Simulation summary

Q: What does r2SCAN give for Nb3N4 in P-31m?
A: The volume is 11.6 Å³/atom.

Task: estimate the r2SCAN result for Ca3 La1 N6 Ni1 Ti2 in I4mm, no. 107 (remark: the magnetic order is undecided).
Answer: net magnetization 0.08 μ_B/atom

Task: estimate the r2SCAN result for Ca3TiO5 (calcium titanium oxide) in P63/mmc, no. 194.
Answer: volume 13.2 Å³/atom

Task: estimate the r2SCAN result for Sr2YBiSe5 (strontium yttrium bismuth selenide) in Cmc21, no. 36.
Answer: crystal density 5.40 g/cm³, energy relative to the most stable decomposition products 36 meV atom⁻¹ and E_coh 4.28 eV/atom

Q: What does r2SCAN+rVV10 give for Ba2HfTiS6 (barium hafnium titanium sulfide) in P21/c, no. 14?
A: The volume is 23.2 Å³/atom.

Q: What does r2SCAN, harmonic give for PbBi2MgO8 (lead bismuth magnesium oxide) in P-1, no. 2?
A: The lowest Γ-point optical phonon frequency (r2SCAN, negative if imaginary) is 69 1/cm, the frequency of the top phonon branch at Γ at the r2SCAN level, ignoring LO-TO splitting is 669 1/cm, the ω_min at cell-doubling q-points (r2SCAN, negative if imaginary) is 52 1/cm, the r2SCAN most negative phonon frequency (0 if no imaginary modes) is 0 1/cm, the max. phonon freq. (r2SCAN) is 681 1/cm and the average phonon frequency (r2SCAN) is 328 1/cm.

Task: estimate the r2SCAN result for Al1 B1 Ge1 O5 in Pnnm, no. 58.
Answer: net magnetization 0.00 μ_B/atom

Task: estimate the r2SCAN result for Heusler Ru2MnSn.
Answer: volume 14.9 Å³/atom

Q: What does HSE06 give for Y2Tc2O7 in Fd-3m?
A: The computed direct gap E_g^dir is 2.91 eV, the crystal density is 6.10 g/cm³ and the energy relative to the most stable decomposition products is -36 meV atom⁻¹.

Q: What does AFQMC on cohesion (against r2SCAN) give for Ba3CaO4 (barium calcium oxide) in Amm2, no. 38?
A: The ΔE_coh (AFQMC − DFT) is -0.12 eV/atom.

Task: estimate the r2SCAN result for Mn2Fe3 intermetallic in Cmme, no. 67.
Answer: heat of formation 0.12 eV/atom

Q: What does r2SCAN give for CrWN2 (chromium tungsten nitride) in Amm2, no. 38 (remark: with spin-orbit coupling)?
A: The energy relative to the most stable decomposition products is 51 meV atom⁻¹.

Q: What does r2SCAN give for Ba3HfO5 in P4/mmm?
A: The net magnetization is 0.00 μ_B/atom.

Task: estimate the r2SCAN result for Cr5Ge (chromium germanide) in P-3m1, no. 164.
Answer: computed energy band gap 0.00 eV

Q: What does r2SCAN give for Cu1 La2 N4 Si1 in P-1, no. 2 (ISPIN = 1)?
A: The crystal density is 5.92 g/cm³ and the E_coh is 5.59 eV/atom.

Q: What does r2SCAN give for C14 Laves phase Mo2Ni3Si?
A: The volume is 12.0 Å³/atom.

Q: What does r2SCAN+rVV10 give for Hf2P (hafnium phosphide) in P-62m, no. 189?
A: The heat of formation is -1.03 eV/atom.

Q: What does r2SCAN give for Pr2RuO5 (praseodymium ruthenium oxide) in P4/n, no. 85?
A: The heat of formation is -2.72 eV/atom.

Task: estimate the r2SCAN+rVV10 result for the (101) surface of Ca8FeBi3ON2 in P4/mmm.
Answer: specific surface energy 0.86 J m⁻²

Q: What does PBEsol give for the (01-12) facet of Nb2V3Ge (niobium vanadium germanide) in R-3m, no. 166?
A: The specific surface energy is 2.61 J m⁻².

Task: estimate the r2SCAN result for ScTi2Mn intermetallic in Cmcm, no. 63.
Answer: largest local moment 3.85 μB, saturation magnetic polarisation J_s 0.18 T, magnitude of the spin polarization at the Fermi level 1 % and FM stabilisation energy against the most favourable competing order 48 meV per magnetic atom

Q: What does r2SCAN give for Ta3Si2 (tantalum silicide) in P4/mbm, no. 127?
A: The crystal density is 12.74 g/cm³, the E_coh is 7.25 eV/atom and the density of states at the Fermi energy is 0.571 per eV per atom.

Q: What does r2SCAN+rVV10 give for Al2 F4 Se1 in P2/m, no. 10?
A: The computed energy band gap is 1.11 eV.

Task: estimate the r2SCAN+U result for TiRuO4 (titanium ruthenium oxide) in P-421m, no. 113.
Answer: computed direct gap E_g^dir 0.43 eV